Calculated properties

| crystal | symmetry | theory | bulk modulus B_0 [GPa] |
|---|---|---|---|
| V3Mn4Ga | Pmmm, no. 47 | r²SCAN | 92 |
| Sc2ZnAl3 | P63/mmc, no. 194 | r²SCAN | 92 |
| Ca2CoRh4B4 | Fmmm | r²SCAN | 168 |
| Y2AgAl | P4/mmm, no. 123 | r²SCAN | 69 |